Simulation summary

| Compound | Symmetry | Case | Theory | Remark | Result |
|---|---|---|---|---|---|
| antipolar orthorhombic (Pbca) ZrO2 with Al on 3.12% of the cation sites and F on 1.56% of the anion sites | - | stress-free, one quasi-random Zr31AlO63F cell | r²SCAN+rVV10 | - | effective CN of Al 4.8; mean bond length at Al sites 1.930 Å; effective CN of Zr 6.8; mean bond length at Zr sites 2.148 Å; effective CN of O 3.4; mean bond length at O sites 2.138 Å |
| H loss from cyclo[CH(CH$_{2}$CH$_{3}$)CH$_{2}$CH$_{2}$CH$_{2}$CH$_{2}$]* to the surface, giving cyclo[C(CH$_{2}$CH$_{3}$)CH$_{2}$CH$_{2}$CH$_{2}$CH$_{2}$]* + H*, on Co(0001) | - | - | r²SCAN+rVV10//rev-vdW-DF2 | the same calculation in rev-vdW-DF2 missed its lab check | reaction barrier measured from the adsorbed reactant 1.17 eV; E$_{TS}$ relative to the gas-phase reactant 0.33 eV |
| surface reaction CH$_{2}$C(O)O_ads → CHC(O)O_ads + H_ads on single-crystal Mo(321) | - | - | rev-vdW-DF2 | this method missed its lab check | reaction barrier measured from the adsorbed reactant 0.58 eV |
| cubic Si | Fd$\bar{3}$m | perfect 60° dislocation with an interstitial C at its core,, Burgers vector 1/2⟨110⟩, line along ⟨110⟩, glide plane (111), core structure: glide set, with a 5/7 ring and its core atoms paired along the line, one defect per 15.4 Å of line | r²SCAN | - | shortest interatomic distance to C at the core in charge state 0 1.8 Å; Löwdin atomic charge of C at the dislocation core (defect charge state 0) -0.98 e; core-centre distance of the minimum-energy site, charge 0 2.0 Å; ΔV/V (Voronoi) of its most favorable site in the clean core (q = 0) 3.8 % |
| Sr$_{3}$Ti$_{2}$O$_{7}$ in the Ruddlesden-Popper structure | - | (001) film clamped to the lattice of SrMoO3, space group Fmm2 | DD-PBE0 on r²SCAN+rVV10 geometries | not checked against measurements; functionals give different space groups | calculated band gap E$_{g}$ 3.70 eV |
| gaseous SnH2(CF3) | - | name: dihydrido(trifluoromethyl)tin | ωB97M-V//ωB97X-D3(BJ) | not checked against measurements | vertical ionization energy 8.92 eV; ionization energy (adiabatic) 8.00 eV; VEA 1.93 eV; electron affinity (adiabatic) 2.62 eV; vertical electron detachment energy of the anion 3.14 eV |
| amorphous SiO$_{2}$ with 4.1×10¹⁴ OH/cm² | - | MoO2Br2 adsorbed on a full inhibitor layer of acetic acid (bound by AcOH + OH* → C2H3O2* + H2O; 3.4 per nm²), less one molecule per cell,, supercell area of 1.45 nm² | r²SCAN+rVV10 | not checked against measurements; one patch of a glass that a learned potential made; the slab has a lower form | E$_{ads}$ of the molecule (negative = bound) -0.84 eV |
| surface reaction Ru(C$_{2}$H$_{5}$)_ads → Ru(C$_{2}$H$_{4}$)_ads + H_ads on single-crystal Ru(10$\bar{1}$1) | - | - | RPBE//rev-vdW-DF2 | this method puts whole depositions too far uphill | reaction energy with each species adsorbed separately -0.10 eV |
| HNMe2 adsorbed on GaN(0001), with NH2 on three in four of the top Ga atoms and NH3 on the rest | - | molecularly adsorbed at 0.95 per nm² | r²SCAN+rVV10 | the slab has an unscreened polarization field | Q$_{Bader}$(adsorbate), net 0.03 e; shift in the local vacuum level above the surface upon adsorption -0.45 eV |
| Si-O bond breaking by HF (aqueous, SiO_xN_y cluster model Si(NHSiH$_{3}$)$_{2}$(OH)-OSiH$_{3}$) | - | associative pathway, 3 additional explicit waters, etchant concentration 1 mol/L | ωB97M-V/SMD//B3LYP-D4 | this method missed its lab check | Gibbs free energy of the reactant complex relative to the separated reactants at 25 °C 37.4 kJ/mol; G$_{rel}$ of the 1st TS (Si–F formation with 2-fold H transfer, 25 °C, separated reactants as reference) 52.7 kJ/mol; free-energy difference at 25 °C (first intermediate, an adduct, minus separated reactants) 44.1 kJ/mol; ΔG(separated reactants → adduct Int2) at 25 °C 39.1 kJ/mol; ΔG‡ for Si-O bond cleavage via TS3 measured from the separated reactants at 25 °C 41.0 kJ/mol; ΔG of the product complex vs. separated reactants (25 °C) 15.1 kJ/mol |
| fcc Cu Σ5(001) twist GB with Al solute | - | substitutional solute on the Cu site, 3.13 atoms nm⁻² | r²SCAN + Landauer transport | this method missed its lab check on pure metals' clean boundaries; may not be converged | added area-specific resistance vs. the undoped boundary 0.040 fΩ m²; RA 0.198 fΩ m²; average electron reflection coefficient 18.0 %; Landauer G/A 0.9081 ×10¹⁵ S/m² |
| multilayer MoS$_{2}$ (layers: 5, stacking: AbA CaC AcA CbC BcB) | - | anion positions in capital letters, lowest atomic plane first | HSE06 on r²SCAN+rVV10 geometries | not checked against measurements | conduction band minimum at K relative to the top vacuum level -4.270 eV; fraction of the CBM state localized on layer 1 from the bottom 0.00 %; fraction of the CBM state localized on layer 2 from the bottom 50 %; fraction of the CBM state localized on layer 3 from the bottom 50 %; fraction of the CBM state localized on layer 4 from the bottom 0.00 %; fraction of the CBM state localized on layer 5 from the bottom 0.00 % |
| Sb-doped 3C-SiC (F-43m) with 3.12% of the C sites substituted (1.5×10²¹ cm⁻³) | - | periodic neutral impurities, r2SCAN lattice of the undoped host | r²SCAN | not checked against measurements | average linear lattice strain if the cell were allowed to relax 1.133 %; ratio of linear lattice strain to dopant concentration, ε/N 7.50 Å³; calculated bandgap variation arising from impurity-induced lattice strain alone 0.022 eV |
| cubic Ir | Fm$\bar{3}$m | free-standing (100) nanofilm (thickness 0.77 nm), 4 atomic planes, ordered array of 6.7 H adatoms per nm² on the upper surface, at 300 K, current flow in the [001] direction | r²SCAN | not checked against measurements | ballistic conductance per width G/W at -0.2 eV relative to the Fermi level 18.7 G₀/nm; ballistic conductance per width G/W at -0.1 eV relative to the Fermi level 19.1 G₀/nm; ballistic conductance per width G/W at +0.1 eV relative to the Fermi level 16.4 G₀/nm; ballistic conductance per width G/W at +0.2 eV relative to the Fermi level 15.5 G₀/nm |
| SrHgSn | P63mc | r2SCAN structure | HSE06 + Boltzmann transport with a constant mean free path | the same calculation in r2SCAN missed its lab check; its Fermi surface is small, so slight doping could change this greatly | ordinary low-field Hall coefficient R$_{H}$ for B ∥ a at 295 K (negative for electrons) -38.3 ×10⁻¹⁰ m³/C; low-field ordinary Hall coefficient R$_{H}$ at 295 K for B ∥ c -173 ×10⁻¹⁰ m³/C; orientation-averaged normal Hall coefficient at 295 K (low field, negative for n-type conduction) -83.3 ×10⁻¹⁰ m³/C |
| InGaZnO$_{4}$ in the amorphous phase | - | Zn atom (bonded to 4 O; to 3 O without the defect; 3.12 Å from the defect) at interstitial H (charge -1; as a hydroxyl; nearest metals Ga at 2.4 Å, In at 2.5 Å, In at 2.7 Å, In at 2.9 Å and In at 3.1 Å) | HSE06 on r²SCAN geometries | such values missed their lab check; a learned potential made the glass; metals trap two of the electrons, and in HSE06 such forms are almost never as stable as charge +1; includes a lasting rearrangement of the glass | C_Q(⁶⁷Zn) 19.3 MHz |